Calculated properties

Within r²SCAN, the (10-11) surface of V9N4 in R-3m is found to have a surface energy of 2.34 J/m2.
mercury(II) metavanadate in C2/m was studied in HSE06, where its calculated least direct gap equals 3.47 eV and its calculated band gap with spin-orbit coupling equals 3.32 eV.